Simulation summary

Q: What does r²SCAN+rVV10 on rev-vdW-DF2 geometries give for an ordered monolayer of the phosphonic acid C6H7O3P (R-PO(OH)2 → RPO3H* + H*, R = phenyl, H* on a surface anion) on bare GaN(10-10) (2.43 molecules per nm², 2 per cell) (remark: this kind of calculation missed its lab check; such changes were mostly too negative; protons moved, so the layer isn't quite the equation's product)?
A: The coating-induced vacuum level shift without band bending is 0.57 eV.

Task: estimate the ωB97M-V/SMD//B3LYP-D4 result for the aqueous cleavage of the Ge-Ge bond of Ge(OH)2-Ge on an edge of a ten-atom cage cut from germanium and capped with H, as on a (100) face (a cluster model of germanium) by OH⁻ (3 further explicit waters, etchant at 1 mol/L, associative path) (remark: this method missed its lab check; ωB97M-V's barriers for Ge and SiGe are far above those from measured etch rates).
Answer: gas-phase electronic energy component of the Gibbs free energy of activation at 25 °C -67.8 kJ/mol, implicit solvation term in ΔG‡ (25 °C) 82.3 kJ/mol, ΔZPE‡ at 25 °C 1.2 kJ/mol, thermal enthalpy contribution to ΔG‡ at 25 °C -2.5 kJ/mol and entropy term (-TΔS) of the free energy barrier at 25 °C 62.8 kJ/mol

Task: estimate the r²SCAN+rVV10 result for the reaction O-SiHMe(OEt)* + O3 → O-SiMe(OEt)(OOOH)* (oxidant's insertion; following O-H* + SiHMe(OEt)2 → O-SiHMe(OEt)* + EtOH; the grafted Si is bonded to one O of the surface) on α-cristobalite SiO2(101) with 4.9 single silanols per nm² (1.63 nm² cell).
Answer: R(Si-O) in the transition-state geometry, new bond 3.92 Å, R(H-O) in the transition-state geometry, new bond 1.50 Å, transition-state interatomic distance of the Si–H bond broken in the reaction 1.60 Å and lower bound on the magnitude of the imaginary frequency at the transition state 170 cm-1

Task: estimate the PBE0-D3(BJ) on r²SCAN+rVV10 geometries result for the reaction P=O + H2 → P(H)-OH of one molecule with one P=O bond in Si28B6P4O75 glass (a borophosphosilicate with Si, B and P in the atomic proportions 14:3:2) (lowest located in a site search for this bond type) (remark: the same calculation in r2SCAN+rVV10 missed its lab check on reaction energies; the glass is a bond-switching model).
Answer: energy change on reaction, starting from the free gas and the gas-free glass (negative when favoured) 0.23 eV